DFT results

NaGeO$_{6}$I (P312) by PBEsol+D3(BJ) -> bulk modulus B 72 GPa
Pb$_{3}$CdS$_{2}$Se$_{2}$ (R-3m) by PBEsol -> bulk modulus B 62 GPa